Computed values

crystal; space group; system; theory; density of states within about 0.2 eV of the Fermi energy [states/eV per atom]
monoclinic RuBiAs; P2_1/c, #14; (010) surface plane, d_slab = 9.7 Å; PBEsol; 0.492